DFT results

At the PBEsol level, a Li-for-Ge substitution (LiGe) in spinel Ni2GeO4 (1 out of 4) shows a total spin magnetic moment of the cell of 13 μB and a highest spin moment of any atom of 1.434 μB. According to WC, Mn substituting for Si in chalcopyrite ZnSiP2 (space group I-42d) (1 in 10) has a total spin magnetic moment of the cell of 3 μB and a highest spin moment of any atom of 3.206 μB. At the r2SCAN level, a neutral Ir-site vacancy (VIr) (next to 8 Al, 2 Co and 4 Ir) in IrRhCoAl3 (space group Pmm2) (48 atoms per supercell) (remark: doubtful) shows a total spin magnetic moment of the cell of 2.697 μB. According to PBEsol, a neutral Te-on-Ag antisite in AgAlSiTe4 (space group I-4) (35-atom cell) has a total spin magnetic moment of the cell of 0.999 μB and a highest spin moment of any atom of 0.284 μB.